Calculated properties

crystal, space group, case, method, result, measured
iron selenide (FeSe), "P6_3/mmc, No. 194", -, GGA-PBEsol, "density 7.448 g/cc; average nearest-neighbor distance ⟨dNN⟩ 2.477 Å; lattice parameter along the a axis 3.756 Å; lattice parameter c 4.921 Å; ⟨dNN⟩ (Fe site, 8-fold coordination) 2.485 Å", "density = 6.7 g/cm³ (hexagonal, 298 K), a = 3.64, c = 5.96 Å (NiAs type)"
CoZn6Pd intermetallic, "P4/mmm, No. 123", -, GGA-PBEsol, mean atomic volume 13.0 Å3/atom, -
Au2CuAgIn4Te8, "Amm2, No. 38", +2% biaxial strain parallel to (001), r²SCAN, mean atomic volume 33.1 Å3/atom, -
SrCu3Ge4O12, "Im-3, No. 204", -, AM05, maximum local spin moment 0.570 μ_B, -